HSE06 gives tetragonal CsLi2Cl3 (P-4m2) a ρ of 2.734 g/cm³, a nearest-neighbor distance averaged over all atoms of 2.594 Å, a unit-cell edge length a of 4.049 Å, a c of 9.379 Å and an average Cl-site bond length (first coordination sphere) of 2.411 Å. HSE06 gives monoclinic Na2H2Te (C2/c) a ρ of 2.896 g/cm³, a nearest-neighbor distance averaged over all atoms of 2.132 Å, a unit-cell edge length a of 9.142 Å, a b lattice parameter of 5.192 Å, a c of 9.058 Å and a β (conventional cell) of 110.5 degrees.